Calculated properties

| Formula | Symmetry | System | Functional | Result |
|---|---|---|---|---|
| La2GeI2 | R-3m | at 4 GPa | r2SCAN+rVV10 | computed minimum direct band gap 0.363 eV |
| GaBN<sub>2</sub> | No. 51 | - | LDA | computed minimum direct band gap 2.344 eV |
| C<sub>20</sub>F<sub>14</sub>N<sub>4</sub> | No. 2 | external pressure of 3 GPa | DD-RSH-CAM | computed minimum direct band gap 3.818 eV |
| BaPd<sub>2</sub>S<sub>4</sub> | No. 11 | - | PBE0-1/3 | computed minimum direct band gap 3.311 eV |
| Rb<sub>2</sub>PbBr<sub>2</sub>I<sub>2</sub> | No. 139 | - | WC | computed minimum direct band gap 1.904 eV |
| cesium tetraiodozincate (Cs<sub>2</sub>ZnI<sub>4</sub>) | No. 11 | in the unit cell of Cs<sub>2</sub>CdI<sub>4</sub> | RS-DDH | computed minimum direct band gap 5.346 eV |
| Ga<sub>4</sub>Al<sub>2</sub>N<sub>5</sub>P | No. 8 | external pressure of 6 GPa | HSE06 | computed minimum direct band gap 1.171 eV; median photon energy of the optical transitions 8.017 eV |
| C<sub>14</sub>H<sub>24</sub>Si<sub>2</sub> | No. 12 | external pressure of 1.5 GPa | HISS | computed minimum direct band gap 6.000 eV; harmonic average of the effective mass of holes over crystal directions 2.334 mₑ |